reaction Mo(CH2CHCH2)Cp(CO)2* → MoCp(CO)2* + CH2CHCH2* on Mo(110) precovered with 4.6 H per nm², simulation cell of 1.75 nm² in the surface plane
functional: rev-vdW-DF2
remark: this method missed its lab check on clean surfaces' barriers; only an estimate, as no saddle converged; the clean surface's value is doubtful
ETS(covered) − ETS(clean), both relative to the gas phase: 0.06 eV

the reaction CO2* → CO* + O* on Ru(0001) precovered with 5.9 O per nm², 1.02 nm² cell
functional: optB88-vdW//rev-vdW-DF2
remark: the same calculation in rev-vdW-DF2 missed its lab check on clean surfaces' barriers; the barrier may be too high, as the path starts above the reactants' lowest state; it binds differently on the clean surface
ETS(covered) − ETS(clean), both relative to the gas phase: 0.70 eV